adsorbate-free Mo(110), surface Mo atom (bonded to 10 Mo, and to C of the adsorbate; level with the adsorbate-free surface's top heavy atom; one of 2 alike) beside intact adsorbed CpH, coverage 0.89 × 10¹⁴ cm⁻² by r2SCAN on r2SCAN+rVV10 geometries => Bader atomic charge q(Mo) in the electronic ground state 0.12 e, final-state Bader charge of Mo, including the core-hole charge -0.33 e